First-principles data

bare Ru(0001), surface Ru atom (bonded to H and 9 Ru, and to C of the adsorbate; level with the adsorbate-free surface's top heavy atom) beside intact adsorbed MeCHO, coverage 0.99 per nm² by RPBE ΔSCF on r2SCAN+rVV10 geometries (remark: at best metastable, as a reacted form is lower) -> E<sub>B</sub>(Ru 3d5/2) (E<sub>F</sub> = 0, calibrated to one experimental line) 279.80 eV, ruthenium 3d5/2 core-electron binding energy shift (ΔCEBE) from the same level in the substrate -0.19 eV